third intermediate along the aqueous HF etching pathway of SiO2, modeled as Si-O bond cleavage in the SiF3-OSiH3 cluster, 4 further explicit waters, etchant at 1 mol/L, associative path; at this point: adduct | ωB97M-V/SMD//B3LYP-D4 | Si-O Wiberg bond order (bond to the leaving group) 0.39 | IAO charge on the central Si atom 2.00 e | partial charge on the leaving oxygen from intrinsic atomic orbital analysis -0.84 e
first intermediate in the aqueous cleavage of the Si-O bond of Si(OH)3-OAs(OH)2 (a cluster model of arsenic-doped oxide) by HF with H3PO4, 3 further explicit waters, etchant at 1 mol/L, its parts already together, associative path; at this point: adduct | ωB97M-V/SMD//B3LYP-D4 | Si-O Wiberg bond order (bond to the leaving group) 0.65 | IAO charge on the central Si atom 1.89 e | partial charge on the leaving oxygen from intrinsic atomic orbital analysis -0.93 e | WBI of the newly formed Si–F bond 0.47
second transition state in the aqueous cleavage of the Si-O bond of Si(CH3)2(OH)-OSiH3 (a cluster model of a low-k organosilicate) by two HF, 3 further explicit waters, etchant at 1 mol/L, its parts already together, associative path; at this point: Si-O breaks and 2 H transfers | ωB97M-V/SMD//B3LYP-D4 | Si-O Wiberg bond order (bond to the leaving group) 0.39 | IAO charge on the central Si atom 1.72 e | partial charge on the leaving oxygen from intrinsic atomic orbital analysis -0.93 e
TS2 for cleavage of the Si–O bond of the SiO2 model cluster Si(OH)3-OSi(OH)3 by H3PO4 in water, 6 further explicit waters, etchant at 1 mol/L, associative path; at this point: Si-O breaks and H transfer | ωB97M-V/SMD//B3LYP-D4 | Si-O Wiberg bond order (bond to the leaving group) 0.38 | IAO charge on the central Si atom 1.87 e | partial charge on the leaving oxygen from intrinsic atomic orbital analysis -0.93 e